Task: estimate the r2SCAN on r2SCAN+rVV10 geometries result for a Nb atom (bonded to 5 Cl, and to O of the surface) of intact adsorbed NbCl5 on surface-hydroxylated m-HfO₂(1̄11) (2.3 OH_t and 2.3 OH_br per nm²) (0.76 nm⁻² coverage) (remark: a bond of the surface opens; less sure, as electrons probably drifted into a level that the hole pulls down).
Answer: Bader charge of Nb (with the core hole, counting its charge) 2.24 e and adsorbate's gain of Bader electrons with the core hole (which overstates the charge transfer) 0.46

Task: estimate the r2SCAN meta-GGA result for Nb_i in amorphous InGaZnO₄ (+5 charge state, average over supercells) (remark: a learned potential made the glass; a saddle is unconfirmed).
Answer: Bader charge of Nb (at the transition state of migration) 2.77 e, net spin moment (at the transition state of migration) 0.0 μB, distance from Nb to its nearest atom (at the transition state of migration) 1.87 Å and strain energy of the glass (at the transition state of migration) 13.20 eV